Computed values

At the r2SCAN + spin-orbit coupling level, hole transport in InNa3Cl6 (P-31c, trigonal) (remark: The holes are so heavy that they may hop rather than move in bands, which the calculation assumes) shows a highest power factor over relaxation time (300 K) of 7.0 ×10¹⁰ W/(m K² s), a highest power factor over relaxation time (600 K) of 7.5 ×10¹⁰ W/(m K² s) and a highest power factor over relaxation time (900 K) of 7.9 ×10¹⁰ W/(m K² s).